{"formula": "Y4RuCu3", "sg": "No. 123", "xc": "r2SCAN-L", "density of states within about 0.2 eV of the Fermi level [states/eV per atom]": 0.681}
{"formula": "FeRh4Ge3", "sg": "P4/mmm", "xc": "PBEsol+SOC", "density of states within about 0.2 eV of the Fermi level [states/eV per atom]": 0.901, "largest spin moment on one atom [μB]": 2.986, "largest orbital moment on one atom, in size [μB]": 0.063}
{"formula": "titanium nitride (TiN)", "sg": "No. 194", "case": "wurtzite-type initial configuration", "xc": "DFT-HSE06", "density of states within about 0.2 eV of the Fermi level [states/eV per atom]": 0.389, "mean Fermi velocity [10⁵ m/s]": 6.041}
{"formula": "CaZr2Ni2", "sg": "I4/mmm", "xc": "r2SCAN+rVV10", "density of states within about 0.2 eV of the Fermi level [states/eV per atom]": 0.440}
{"formula": "Ti3Zn2Ge", "sg": "No. 123", "xc": "PBEsol+SOC", "density of states within about 0.2 eV of the Fermi level [states/eV per atom]": 0.923, "largest spin moment on one atom [μB]": 0.362, "largest orbital moment on one atom, in size [μB]": 0.006}
{"formula": "FeCo3Pd2", "sg": "P2/m", "case": "on the lattice of FeCo3Ni2", "xc": "mTASK", "density of states within about 0.2 eV of the Fermi level [states/eV per atom]": 0.599, "spin polarisation near the Fermi level [%]": -63.97, "largest spin moment on one atom [μB]": 2.862}
{"formula": "Ti2RuMoC4", "sg": "P2/m", "xc": "DFT-HSE06", "density of states within about 0.2 eV of the Fermi level [states/eV per atom]": 0.179}
{"formula": "ZrSi2CGe2", "sg": "No. 44", "case": "biaxially strained by +3% in the (100) plane, cell otherwise fixed", "xc": "v2-sregTM", "density of states within about 0.2 eV of the Fermi level [states/eV per atom]": 0.305}